Calculated properties

Task: estimate the WC result for Zr<sub>5</sub>Ru<sub>3</sub> [#123].
Answer: density of states within about 0.2 eV of the Fermi level 0.726 states/eV per atom